Computed values

With harmonic transition-state theory on optB88-vdW//rev-vdW-DF2, we obtain for the reaction Ru(CH2CHCHCH2)(PhEt)* + O* → Ru(cyclo[C(CHCH3)CHCHCHCHCH])(CH2CHCHCH2)* + OH* on Ru(0001) (PhEt: ethylbenzene) (remark: the same calculation in rev-vdW-DF2 missed its lab check on barriers; the barrier may be too low, as DFT didn't follow the whole path) a log10 of the forward rate constant in s⁻¹ (200 °C, per site at unit coverages) of -2.5, a log10 of the forward rate constant in s⁻¹ (300 °C, per site at unit coverages) of 0.3, a log10 of the forward rate constant in s⁻¹ (400 °C, per site at unit coverages) of 2.2 and a log10 of the backward rate constant in s⁻¹ (300 °C, per site at unit coverages) of -3.7. With harmonic transition-state theory on RPBE//rev-vdW-DF2, we obtain for the dissociation step *CCHCHCC → *CHCC + *CHC on the (111) facet of Mo (remark: a much lower path may exist) a log10 of the forward rate constant in s⁻¹ (200 °C) of 0.6, a log10 of the forward rate constant in s⁻¹ (300 °C) of 2.9, a log10 of the forward rate constant in s⁻¹ (400 °C) of 4.5 and a log10 of the backward rate constant in s⁻¹ (300 °C, per site at unit coverages) of -1.1.